Simulation summary

LAK on r2SCAN geometries run on a-InGaZnO4 (cooling rate 3 K/ps), Zn atom (neighbours O at 1.96, 2.01, 2.07, 2.15 and 2.16 Å; nearest metal Ga at 2.71 Å; 2.9 Å from the defect) at interstitial H (charge +1; as a hydroxyl; nearest metals In at 2.6 Å, Zn at 2.6 Å, In at 2.6 Å, Ga at 2.7 Å and Zn at 2.9 Å) (remark: such values missed their lab check; a learned potential made the glass; includes a lasting rearrangement of the glass) finished: C_Q (e²qQ/h) of ⁶⁷Zn = 28.4 MHz, electric field gradient asymmetry parameter = 0.26